{"compound": "rhombohedral EuCo6Ni6B6", "space_group": "R-3m, No. 166", "method": "DFT-r2SCAN", "remark": "the magnetic order is undecided", "net magnetization [μB per atom]": 0.16}